{"compound": "niobium(II) oxide (NbO)", "space_group": "Pm-3m, No. 221", "system": "under 6 GPa", "method": "PET-OMAD-S (machine-learned potential)", "shear modulus (VRH average) [GPa]": 125.2, "Young's modulus (Voigt–Reuss–Hill average) [GPa]": 324.5, "elastic modulus C11 [GPa]": 533.7, "elastic modulus C12 [GPa]": 130.6, "elastic modulus C44 [GPa]": 90.15, "Hill-averaged Poisson ratio": 0.296}